BEEF-vdW run on BaMg2Ag4Zn (R-3m) (remark: doubtful: it includes the strain energy of another functional's geometry) finished: formation enthalpy = -0.15 eV atom⁻¹
LDA run on LiZrRhPb (F-43m) finished: conduction-band effective mass = 2.72 m0
MACE-MPA-0 (machine-learned potential) run on BaPtAuAs2 (Cmme), Sr-for-Ba substitution (SrBa), 1 out of 6 finished: substitution energy = 0.06 eV
r²SCAN run on ilmenite-type ZnTiO3 (R-3), Se-for-Ti substitution (SeTi), 1 out of 8 finished: substitution energy = 8.95 eV
HISS+SOC run on Ag5Sn (R32) finished: density of states within about 0.4 eV of the Fermi energy = 0.234 states/eV per atom
PBEsol run on TiAu2 (I4/mmm), Sc substituting for Au, 1 in 18 finished: density of states within about 0.4 eV of the Fermi energy = 0.766 states/eV per atom, spin polarization near the Fermi level = 21.20 %, total spin magnetic moment of the cell = 5.589 Bohr magnetons, maximum local spin moment = 0.754 Bohr magnetons
HSE06 run on CdHg2S3 (I-4m2), neutral Cd vacancy (VCd), 30-site supercell finished: calculated width of the largest electronic gap close to EF = 1.045 eV, calculated energy gap between occupied and unoccupied states = 0.000 eV
SevenNet-0 (machine-learned potential) run on NaAg2TlSe2 (P-3m1), (11-20) facet, slab thickness = 11.1 Å finished: surface energy per unit area = 0.22 J m⁻²